DFT results

Compound; System; Theory; Remark; Result
an O vacancy with added F near the interface of amorphous HfO2 on monolayer WSe2; 2.0 Å into the amorphous HfO2 from interface 1; HISS; "one site in one model; the defect moves or rebonds away from this site; includes a wider rearrangement of the stack; a lower structure may be missing; not checked against measurements"; "passivation reaction energy (negative if exothermic) exchanging atoms with F2 molecules (Fermi level at mid-gap of monolayer WSe2) -5.68 eV; passivation reaction energy (negative if exothermic) from HF, releasing 1/2 H2 (Fermi level at mid-gap of monolayer WSe2) -2.64 eV"
an O vacancy with added F near the interface of amorphous Al2O3 on bixbyite In2O3(001); 1.9 Å into the amorphous Al2O3 from interface 1; HISS; "one site in one model; includes a wider rearrangement of the stack; a lower structure may be missing; not checked against measurements"; "passivation reaction energy (negative if exothermic) exchanging atoms with F2 molecules (Fermi level at mid-gap of bixbyite In2O3) -2.54 eV; passivation reaction energy (negative if exothermic) from HF, releasing 1/2 H2 (Fermi level at mid-gap of bixbyite In2O3) 0.50 eV"
O vacancy with 2 added F atoms near the amorphous Al2O3/amorphous InGaZnO4 interface; at a depth of 1.6 Å in amorphous InGaZnO4 from interface 2; HISS; "one site in one model; includes a wider rearrangement of the stack; a lower structure may be missing; not checked against measurements"; "passivation reaction energy (negative if exothermic) exchanging atoms with F2 molecules (Fermi level at mid-gap of amorphous InGaZnO4) -4.46 eV; passivation reaction energy (negative if exothermic) from 2 HF, releasing H2 (Fermi level at mid-gap of amorphous InGaZnO4) 1.62 eV"
V_O + F near the interface of a-HfO2 on a-InGa3Zn2O8; at a depth of 0.2 Å in amorphous HfO2 from interface 1; DFT-r2SCAN; "one site in one model; includes a wider rearrangement of the stack; a lower structure may be missing; not checked against measurements"; "passivation reaction energy (negative if exothermic) exchanging atoms with F2 molecules (Fermi level at mid-gap of amorphous InGa3Zn2O8) -2.77 eV; passivation reaction energy (negative if exothermic) from HF, releasing 1/2 H2 (Fermi level at mid-gap of amorphous InGa3Zn2O8) 0.05 eV"